Simulation summary

CsErSiS₄(001) surface (space group No. 19), Cs termination above S, from the bulk band edges by r²SCAN+rVV10 (remark: 4f levels left out) => valence band maximum below the vacuum level 3.88 eV
ZrS2 (space group R-3m), interstitial H, in the growth that favours it most by r²SCAN+rVV10 with HSE06 band edges => formation energy in the +1 charge state with the Fermi level at the valence band maximum -0.19 eV, formation energy in the 0 charge state with the Fermi level at the valence band maximum 1.43 eV, formation energy in the -1 charge state with the Fermi level at the valence band maximum 3.17 eV
ordered Cd₀.₅Zn₀.₅S (space group No. 26), S-on-Zn antisite defect by HSE06 => (2+/+) CTL above the VBM 0.37 eV, (2+/+) CTL below the CBM 2.25 eV, (+/0) CTL above the VBM 0.51 eV, donor ionization energy (+/0) 2.11 eV, (0/2-) CTL above the VBM 1.75 eV, (0/2-) CTL below the CBM 0.87 eV
hafnium dioxide (HfO₂) (space group No. 29), O vacancy by HSE06 => (2+/+) CTL above the VBM 3.73 eV, (2+/+) CTL below the CBM 2.36 eV, (+/0) CTL above the VBM 3.88 eV, donor ionization energy (+/0) 2.21 eV, acceptor ionization energy (0/-) 5.33 eV, (0/-) CTL below the CBM 0.75 eV
rock salt lead polonide(100) surface, PbPo termination above PbPo, from the bulk band edges by HSE06 => conduction band minimum below the vacuum level 4.15 eV
ordered Mg₀.₅Zn₀.₅O(110) surface (space group No. 26), MgZnO₂ termination above MgZnO₂, from the bulk band edges by HSE06 => conduction band minimum below the vacuum level 2.96 eV
Cd₃BeTe₄ (cadmium beryllium telluride) (space group No. 215), Pr replacing Cd, in the growth limit that most favours this defect by r²SCAN+rVV10 with HSE06 band edges => formation energy in the +1 charge state with the Fermi level at the valence band maximum 0.59 eV, formation energy in the -1 charge state with the Fermi level at the valence band maximum 4.27 eV, formation energy in the -2 charge state with the Fermi level at the valence band maximum 6.83 eV, formation energy in the -3 charge state with the Fermi level at the valence band maximum 8.93 eV
Sr2CuO2Br (space group R-3m), Ce on Sr's site by r²SCAN with HSE06 band edges => number of unpaired electrons in the +2 charge state 0.00, number of unpaired electrons in the +1 charge state 1, number of unpaired electrons in the 0 charge state 2